PET-OMAD-S (machine-learned potential) gives AuBiS2 (R-3m) a ΔE_f of -0.20 eV atom⁻¹.
HSE06 predicts that In4Al2NSb3As2 (Pm) has a ΔE_f of -0.14 eV atom⁻¹.
HSE06 predicts that CdSnO2 (I-42d) has a ΔE_f of -0.83 eV atom⁻¹.
SCAN+rVV10 predicts that iron(II) sulfide (P6_3/mmc) has a ΔE_f of -0.32 eV atom⁻¹. Experimentally, FeS (troilite, P-62c) has a formation enthalpy of -100 kJ/mol, or -0.5182 eV/atom (298.15 K).
HSE06 gives Pd2Si3 (P6_3/mmc) a ΔE_f of -0.36 eV atom⁻¹.
LDA gives InAl2GaO6 (Cm) (remark: doubtful: it includes the strain energy of another functional's geometry) a ΔE_f of -2.61 eV atom⁻¹.
r2SCAN predicts that Na2LaInTe4 (P2/m) has a ΔE_f of -1.14 eV atom⁻¹.
optB88-vdW predicts that HfTiAl2 (P4/mmm) has a ΔE_f of -0.42 eV atom⁻¹.
PBEsol gives SrSeF6 (C2/m) a ΔE_f of -2.53 eV atom⁻¹.
LDA gives Ni4Sn5Ge3 (P-43m) a ΔE_f of -0.07 eV atom⁻¹.
PBEsol predicts that Sr2Li2MgO2Se2 (I4/mmm) has a ΔE_f of -2.10 eV atom⁻¹.
AM05 predicts that Au8Sn (I4/mmm) (remark: doubtful: it includes the strain energy of another functional's geometry) has a ΔE_f of -0.02 eV atom⁻¹.
PET-OMat-S (machine-learned potential) predicts that NaN3 (C2/m) has a ΔE_f of -0.20 eV atom⁻¹. When NaN3 (R-3m) is measured, the formation enthalpy is 21.7 kJ/mol, or 0.0562 eV/atom (298.15 K).
WC gives Hg6SeTe5 (P-4m2) a ΔE_f of -0.17 eV atom⁻¹.
r²SCAN+rVV10 gives MgTaRu2 (Fm-3m) (remark: doubtful: it includes the strain energy of another functional's geometry) a ΔE_f of -0.38 eV atom⁻¹.
PET-OMat-S (machine-learned potential) gives Ge3N2 (R-3m) a ΔE_f of 0.47 eV atom⁻¹.